Calculated properties

## InMnGaF6 (P312), +3% (0001) biaxial strain
AM05 results
magnetic moment: 0.6 μB per atom

## NbVF6 (I4/mmm), +4.5% (001) biaxial strain
HSE06 hybrid DFT results
magnetic moment: 0.0 μB per atom